DFT results

rev-vdW-DF2 gives the band of the torsion of OH bonded to Mo (the lower in wavenumber of 2 such; one mode per cell) at the reacting site after the step O-MoCl3(OH)* + H2O → O-MoCl2(OH)2* + HCl (earlier: MoCl5 binds at O-H and loses Cl as HCl, then H2O replaces the grafted group's Cl with OH, releasing HCl) on alpha-cristobalite SiO2 (101) surface carrying 4.9 × 10¹⁴ single silanols/cm² (cell area 1.6 nm²) (remark: such values missed their lab check in r2SCAN+rVV10; the product may have lower forms) a harmonic frequency of 466 1/cm.

rev-vdW-DF2 gives the band of the symmetric Hf-O stretch of OH bonded to two Hf (one mode per cell) at the reacting site after the step O-H* + MoOCl4 → O-MoOCl3* + HCl on hydroxylated monoclinic HfO2(-111), with 2.3 terminal OH and 2.3 bridging OH per nm² (1.3 nm² cell) (remark: such values missed their lab check in r2SCAN+rVV10; other bonds also changed, which the equation doesn't show; the product may have lower forms; less sure, as it couples to atoms that were held) a harmonic frequency of 495 1/cm.

rev-vdW-DF2 gives the band of the bend of CH bonded to two C and Rh (the 2nd highest in wavenumber of 6 such; one mode per cell) at the reacting site after the step RuCp2 → Ru(C5H5)* + C5H5* on bare Rh(111) (1.0 nm² cell) (remark: such values missed their lab check in r2SCAN+rVV10; the product may have lower forms) a harmonic frequency of 1212 1/cm.

RPBE at r2SCAN's lattice predicts that the chlorine-oxygen pair (Cl_O–O_i) in monoclinic ZrO2 (charge +1, at a 3-fold site of O, C1 symmetry, local vibrational mode: the only one, mainly a stretch of O-O) (remark: its lab check passed, but had no case like this) has a harmonic vibrational frequency of 854 1/cm.

PBEsol gives the band of the C-C stretch of CH3 bonded to C (one mode per cell) at the reacting site before the step Et* + H* → C2H6 (earlier: C2H6 dissociates at a bond to H) on bare Mo(110) (1.1 nm² cell) (remark: such values missed their lab check in r2SCAN+rVV10) a harmonic frequency of 974 1/cm.

r2SCAN gives antisite nitrogen on the aluminum sublattice in AlN (charge +3, Cs symmetry, local vibrational mode: the highest of 2, mainly a stretch of N-N) a harmonic vibrational frequency of 1111 1/cm, a harmonic vibrational frequency with the defect's ¹⁴N replaced by ¹⁵N of 1086 1/cm and a harmonic frequency with ¹⁵N substituted for ¹⁴N at an N site 1.34 Å from the defect N atom of 1103 1/cm.

r2SCAN predicts that the aluminum-phosphorus pair (Al_Ge–P_Ge) in hexagonal GeO2 (charge 0, C1 symmetry, local vibrational mode: the highest of 12, mainly a stretch of O-P) (remark: its lab check passed, but had no case like this) has a harmonic vibrational frequency of 1181 1/cm and a harmonic vibrational frequency with ¹⁸O substituted for ¹⁶O at an O site 1.50 Å from the defect P atom of 1143 1/cm.

r2SCAN gives Mg on Si's site next to Si on N's site in β-Si3N4 (space group P63/m) (charge -1, C1 symmetry, local vibrational mode: the 3rd highest of 6, mostly of atoms other than the defect's Mg) (remark: the structure may be metastable in r2SCAN; may lie within the host's longitudinal optical band) a harmonic vibrational frequency of 1182 1/cm and a harmonic frequency ω with nitrogen-15 substituted for one nitrogen-14 atom at a distance of 1.92 Å from the defect's magnesium of 1156 1/cm.

rev-vdW-DF2 predicts that the band of the symmetric N-C stretch of CH3 bonded to N (one mode per cell) at the reacting site after the step SiMe3(NMe2) → SiMe3* + NMe2* on bare InAs(110) (1.6 nm² cell) (remark: the product may have lower forms) has a harmonic frequency of 934 1/cm.

PBEsol gives N on S's site next to Ti on Mo's site in 2H-MoS2 (space group P63/mmc) (2H polytype, at the measured lattice, charge -1, Cs symmetry, local vibrational mode: the 3rd highest of 5) a harmonic vibrational frequency of 527 1/cm.

rev-vdW-DF2 gives the band of the symmetric Sn-H stretch of SnH2 bonded to Ge (one mode per cell) at the reacting site after the step SnH4(g) → SnH3* + H* (at neighbouring atoms of two dimers in one row (bare Si and bare Ge)) on Si(001)-2×1 surface without adsorbates (cell area 2.4 nm²) (remark: the product may have lower forms) a harmonic frequency of 1779 1/cm.

HSE06 at r2SCAN's lattice gives the beryllium-carbon pair (Be_Ga–C_O) in monoclinic Ga2O3 (charge +1, at a 4-fold site of Ga, 4-fold site of Ga and a 3-fold site of O, C1 symmetry, local vibrational mode: the 2nd highest of 3, shared by the defect's Be and C) (remark: its lab check passed, but had no case like this) a harmonic vibrational frequency of 1092 1/cm.

r2SCAN gives the magnesium-phosphorus pair (Mg_In–P_In) in InP (charge +1, Cs symmetry, local vibrational mode: the 9th highest of 12 found about its light atoms, in a phonon gap) (remark: its lab check passed, but had no case like this; further local modes may be missing) a harmonic vibrational frequency of 206 1/cm and a harmonic mode frequency ω (defect Mg as ²⁶Mg instead of ²⁴Mg) of 204 1/cm.

rev-vdW-DF2 predicts that the band of the antisymmetric N-C stretch of CH3 bonded to N (mixed with the rock of CH3 bonded to N; the higher in wavenumber of 2 such; 3 modes per cell) at the reacting site after the step Hf(NMe2)4 → Hf(NMe2)3* + NMe2* on bare (111)-oriented Ir (cell area 1.0 nm²) (remark: such values missed their lab check in r2SCAN+rVV10; the product may have lower forms) has a mean harmonic wavenumber weighted by IR intensity of 1142 1/cm.

HSE06 at r2SCAN's lattice predicts that the chlorine-sodium pair (Cl_Te–Na_Cd) in CdTe (charge 0, C3v symmetry, local vibrational mode: the highest of 2, shared by the defect's Cl and Na) (remark: the cell may be too small) has a vibrational wavenumber in the harmonic approximation using a cell with 64 sites and a single k point of 196 1/cm.

PBEsol at r2SCAN's lattice gives the boron-vacancy pair (B_Mg–Vac_O) in MgO (charge +2, Cs symmetry, local vibrational mode: the 3rd highest of 4, mostly of atoms other than the defect's B) (remark: its lab check passed, but had no case like this) a harmonic vibrational frequency of 834 1/cm.

HSE06 at r2SCAN's lattice gives the phosphorus-vacancy pair (P_Te–Vac_Te) in ZnTe (charge +1, Cs symmetry, local vibrational mode: the 3rd highest of 4, mainly a stretch of Zn-P) a vibrational wavenumber in the harmonic approximation using a cell with 64 sites and a single k point of 320 1/cm.

rev-vdW-DF2 predicts that the band of the bend of SiH bonded to three C (6 modes per cell) beside the reacting site before the step SiH4(g) → SiH3* + H* (at two bonded surface atoms (bare Si and bare C)) on otherwise H-covered 4H-SiC(11-20) (1.1 nm² cell) (remark: less sure, as it couples to atoms that were held) has a mean harmonic wavenumber weighted by IR intensity of 771 1/cm.

rev-vdW-DF2 gives the band of the bend of NH bonded to C and Si (mixed with the antisymmetric deformation of CH3 bonded to C; the higher in wavenumber of 2 such; one mode per cell) at the reacting site before the step O-SiH2(NHtBu)* + H2O → O-SiH2(OH)* + tBuNH2 (earlier: SiH2(NHtBu)2 binds at O-H and loses NHtBu as tBuNH2) on amorphous InGaZnO4 with 6.9 OH per nm² (1.2 nm² cell) (remark: such values missed their lab check in r2SCAN+rVV10; one small patch, and a learned potential made the glass) a harmonic frequency of 1396 1/cm.

r2SCAN predicts that the vacancy-hydrogen pair (Vac_O–H_i) in anatase TiO2 (space group I41/amd) (charge +1, C2v symmetry, local vibrational mode: the 2nd highest of 2) (remark: the H fills the vacancy) has a harmonic vibrational frequency of 1050 1/cm and a vibrational wavenumber in the harmonic approximation using a cell with 72 sites and a single k point of 1053 1/cm.

RPBE at r2SCAN's lattice gives N on O's site next to N on O's site in rutile SnO2 (space group P42/mnm) (charge -1, Cs but nearly C2h symmetry, local vibrational mode: the 2nd highest of 2, mainly a stretch of Sn-N) (remark: its lab check passed, but had no case like this; may lie within the host's longitudinal optical band) a harmonic vibrational frequency of 791 1/cm.

rev-vdW-DF2 predicts that the band of the bend of OH bonded to two Al and Ru (the higher in wavenumber of 2 such; one mode per cell) at the reacting site after the step Ru(chd)(CO)3 → Ru(chd)(CO)2* + CO (chd = 1,3-cyclohexadiene) on hydroxyl-terminated α-Al2O3(0001) (15.3 μ-OH/nm²) (cell area 1.4 nm²) (remark: such values missed their lab check in r2SCAN+rVV10; the product may have lower forms) has a harmonic frequency of 1107 1/cm.

rev-vdW-DF2 predicts that the band of the C-C stretch of CH3 bonded to C (mixed with the rock of CH3 bonded to C; symmetric N-C stretch of CH bonded to two C and N; the 2nd highest in wavenumber of 4 such; one mode per cell) at the reacting site after the step SiH3(NiPr2) → SiH3* + NiPr2* on bare (0001)-oriented Ru (cell area 1.0 nm²) (remark: such values missed their lab check in r2SCAN+rVV10; the product may have lower forms) has a harmonic frequency of 901 1/cm.

RPBE at r2SCAN's lattice predicts that the silicon-vacancy pair (Si_Y–Vac_O) in cubic Y2O3 (space group Ia-3) (charge +3, C1 symmetry, local vibrational mode: the highest of 4) (remark: its lab check passed, but had no case like this) has a harmonic vibrational frequency of 792 1/cm.

PBEsol at r2SCAN's lattice gives the molybdenum-oxygen pair (Mo_In–O_i) in c-In2O3 (charge +1, C1 symmetry, local vibrational mode: the 2nd highest of 6) (remark: its lab check passed, but had no case like this) a harmonic vibrational frequency of 700 1/cm.

rev-vdW-DF2 gives the band of the symmetric N-C stretch of CH3 bonded to N (one mode per cell) at the reacting site after the step SiMe3* → SiMe2* + Me* (earlier: SiMe3(NMe2) dissociates at its bond to NMe2) on bare (111)-oriented Al (cell area 1.1 nm²) (remark: such values missed their lab check in r2SCAN+rVV10; the product may have lower forms) a harmonic frequency of 877 1/cm.

HSE06 at r2SCAN's lattice gives Si on Sb's site next to a vacancy of Sb in zinc-blende GaSb (space group F-43m) (charge +2, Cs symmetry, local vibrational mode: the 2nd highest of 3) a vibrational wavenumber in the harmonic approximation using a cell with 64 sites and a single k point of 366 1/cm.

r2SCAN+rVV10 predicts that the band of the umbrella of CH3 bonded to Si (3 modes per cell) at the reacting site after the step SiMe3(NMe2) → SiMe3* + NMe2* on W(110), with half a layer of O in threefold hollows (2×1) (1.1 nm² cell) (remark: such values missed their lab check in r2SCAN+rVV10; the product may have lower forms) has a mean harmonic wavenumber weighted by IR intensity of 1271 1/cm and an ω_harm (D in place of H) of 999 1/cm.

r2SCAN predicts that Al on Zn's site next to Na on Zn's site in zinc-blende ZnS (space group F-43m) (charge 0, Cs symmetry, local vibrational mode: the highest of 5 found about its light atoms, mainly a stretch of S-Al) (remark: the defect has a further local mode, which wasn't calculated) has a harmonic vibrational frequency of 469 1/cm, a vibrational wavenumber in the harmonic approximation using a cell with 64 sites and a single k point of 470 1/cm and a harmonic LVM frequency with S-34 replacing one S-32 atom located 2.22 Å from the defect's Al atom of 464 1/cm.